Calculated properties

[r2SCAN+rVV10] a-HfO2 (F coverage: 6.7 nm⁻²), reaction F* + Hf(NEtMe)4 → NEtMe* + HfF(NEtMe)3 (Hf(NEtMe)4 = tetrakis(ethylmethylamido)hafnium), 1.19 nm² cell (remark: crowded by its periodic images; one patch of a glass that a learned potential made; the slab has a lower form): Hf-F distance at the transition state (a bond that the reaction forms) = 2.12 Å, N-Hf distance at the transition state (a bond that the reaction forms) = 2.17 Å, Hf-N distance at the transition state (a bond that the reaction breaks) = 2.89 Å, F-Hf distance at the transition state (a bond that the reaction breaks) = 2.13 Å, lower bound on the transition state's imaginary frequency = 53 cm-1, zero-point correction to the transition-state energy (relative to the separated reactants) = 0.20 eV